With HSE06 + spin-orbit coupling, we obtain for electrons in M-NbO4Y a S at carrier concentration 1e+18 cm⁻³ and T = 600 K of -755 uV/K, a S at carrier concentration 1e+19 cm⁻³ and T = 600 K of -557 uV/K, a S at carrier concentration 1e+20 cm⁻³ and T = 600 K of -360 uV/K and a S at carrier concentration 1e+21 cm⁻³ and T = 600 K of -174 uV/K.
Calculations on electrons in Ga2STe3Zn [P1, triclinic] with r2SCAN + spin-orbit coupling yield a S at carrier concentration 1e+18 cm⁻³ and T = 600 K of -420 uV/K, a S at carrier concentration 1e+19 cm⁻³ and T = 600 K of -233 uV/K and a S at carrier concentration 1e+20 cm⁻³ and T = 600 K of -120 uV/K.